Within HSE06 + one-dimensional multiphonon theory, a C interstitial (C$_{i}$) in 2H-aluminum nitride (net spin 1 μB at charge -1 and 0 μB at charge -2, in a metastable form at charge -2) (remark: such values missed their lab check badly, and real capture can be far faster) is found to have an electron capture cross section by direct multiphonon emission at 300 K for the defect in charge state -1 of 4.3e-17 cm², an electron capture cross section by direct multiphonon emission at 150 K for the defect in charge state -1 of 1.2e-17 cm², an electron capture cross section by direct multiphonon emission at 450 K for the defect in charge state -1 of 7.2e-17 cm², a C$_n$ (300 K, direct multiphonon capture, defect charge q = -1 before capture) of 9.2e-10 cm³/s and an activation energy of the electron capture cross-section near 300 K, charge state -1 of 0.04 eV.
Within rev-vdW-DF2, pyridine adsorbed on Mo(110), with half a layer of O in threefold hollows (2×1) (coverage 0.89 per nm², intact) is found to have a shortest N(adsorbate)-Mo(surface) bond length of 2.33 Å.
Within PBE0-D3(BJ)//ωB97X-D3(BJ), gaseous RuCp(CO)2 (name: dicarbonyl(cyclopentadienyl)ruthenium) (remark: not checked against measurements) is found to have an IE_v of 7.25 eV, an adiabatic ionization potential of 6.94 eV, an electron affinity at the fixed neutral geometry of 1.28 eV, an EA_ad of 1.77 eV and a vertical detachment energy of the anion of 2.22 eV.
Within transition-state theory on HSE06-D3(BJ)//r²SCAN+rVV10, the reaction O-[C4H12NSi]* + Hf(MeCp)2Me2 → O-Hf(MeCp)2Me* + [C4H12NSi]Me (Hf(MeCp)2Me2 = dimethylbis(methylcyclopentadienyl)hafnium) at a full inhibitor layer of bis(dimethylamino)dimethylsilane (bound by SiMe2(NMe2)2 + H* → SiC4H12N* + C2H7N; 2.1 per nm²), less one molecule per cell, on amorphous SiO$_2$ with 4.1×10¹⁴ OH/cm² (1.45 nm² cell, gas at 10 Pa) (remark: not checked against measurements; a higher saddle may lie on the way; from a constrained structure, not a true saddle; one patch of a glass that a learned potential made; the reference layer relaxed to a lower form; the slab has a lower form; the true top may be higher; with estimated vibrations) is found to have a log10 of the net rate per site in s⁻¹ at 150 °C, ignoring competing reactions of -26.5, a log10 of the net rate per site in s⁻¹ at 250 °C, ignoring competing reactions of -22.0 and a log10 of the net rate per site in s⁻¹ at 350 °C, ignoring competing reactions of -18.8.